First-principles data

Mg-Nb-Zn-Ni compound MgNbZnNi (F-43m) | SevenNet-l3i5 (machine-learned potential) | E_form: -0.01 eV atom⁻¹
Li4SrSb2 (R-3m) | LDA | reciprocal of the direction-averaged inverse hole effective mass: 0.284 mₑ
ZnAlAsS (R3m) | CAM-B3LYP | calculated min. direct gap: 4.945 eV
Br1 I2 Li2 Na1 (I4/mmm) | AM05 (remark: doubtful: it includes the strain energy of another functional's geometry) | formation energy referenced to the I4/mmm phases of Na3BrI2 and Li3BrI2: 6.295 meV/atom